Computed values

At the LDA level, Sc₃FeO (Pm-3m, No. 221) shows an electronic density of states near the Fermi level (within about 0.2 eV) of 1.060 states/eV per atom, a spin polarization around the Fermi energy of 16.70 % and a maximum site-projected spin moment of 1.599 Bohr magnetons.
At the HISS level, TaAlPt₄ (F-43m, No. 216) shows an electronic density of states near the Fermi level (within about 0.2 eV) of 0.324 states/eV per atom.